Formula	Symmetry	System	Method	V/N [A^3/atom]
Pd$_6$MnO$_8$	Fm-3m, no. 225	-	PET-OMat-S (machine-learned potential)	12.1
WMo$_3$	P2/m, no. 10	+1.5% (001) biaxial strain	DFT (PBEsol)	15.7